t-Hf$_{0.5}$Zr$_{0.5}$O$_{2}$ (space group P42/nmc) with 3.12% Sr on cation sites, 1.56% compensating V_O and 1.56% uncompensated V_O, each per O site, zero pressure, one Zr$_{16}$Hf$_{15}$SrO$_{62}$ SQS by r2SCAN+rVV10 (remark: not checked against measurements; the tetragonal cell is distorted, and is tetragonal only on average) => K$_{VRH}$ 205 GPa, Hill-averaged shear modulus 80 GPa
oxygen vacancy (V_O) close to the interface between amorphous HfO$_{2}$ and amorphous In$_{2}$O$_{3}$, a-HfO$_{2}$ side of interface 1, d = 2.0 Å by HISS (remark: one site in one model; one charge is only metastable; includes a wider rearrangement of the stack; a lower structure may be missing; the same calculation in HSE06 missed its lab check) => trap energy E$_{T}$ − E$_{V}$ for the +2/0 transition, with respect to the a-In$_{2}$O$_{3}$ valence band 4.04 eV
aqueous-phase hydrolysis of the Si-C linkage by H$_{3}$O⁺ in the Si(OH)$_{3}$-CH$_{3}$ cluster representing a low-κ organosilicate dielectric, dissociative alternative pathway (not the lowest found), 2 added explicit waters, etchant concentration 1 M by PBE0-D3(BJ)/SMD//B3LYP-D4 (remark: this method missed its lab check; probably too high, as the hydronium must stay beside the bond) => activation free energy at 25 °C (largest rise from the reactants or any earlier minimum) 161.5 kJ mol⁻¹
HfO2 on Si(001), Si atom (bonded to 1 O at 1.60 Å and 3 Si at 2.33 to 2.53 Å; bonded to the added O; 0.5 Å into the Si from the interface) at a Si dangling bond (backed by three Si) with added O (charge -1; 0.1 Å into the amorphous HfO2 from the interface) in a stack by r2SCAN ΔSCF on HSE06 geometries (remark: atoms' shifts narrowly missed their lab check; one small model of the interface; the frozen core made Si's shifts 12% too large in test molecules) => Si 2p binding energy minus its mean over interior atoms of the silicon without the defect 0.36 eV